DFT results

With r2SCAN+rVV10, we obtain for VOF2 (P4mm) a volume of 13.6 Å³/atom.
Calculations on La4C2I5 (C2/m) with r2SCAN+rVV10 yield a volume of 32.5 Å³/atom.
With DFT-PBE, we obtain for Sc8Rh (P-62m) a volume of 22.9 Å³/atom.
With DFT-r2SCAN, we obtain for KLi2SrH6 (Fm-3m) a volume of 11.5 Å³/atom.